Calculations on the reaction [C6H6N]* + MoCl5 → Cl* + [C6H6N]MoCl4 at a full inhibitor layer of aniline (bound by aniline → C6H6N* + H*; 3.6 per nm²) on CoSi$_2$(111) (bare, Si-Co-Si termination) (in-plane cell area 1.10 nm²) with r²SCAN+rVV10 (remark: an unconfirmed saddle) yield a Mo–N distance between the reacting atoms in the transition state of 2.70 Å, a Mo–Cl distance between the reacting atoms in the transition state of 2.70 Å and a Cl–Si distance between the reacting atoms in the transition state of 2.27 Å.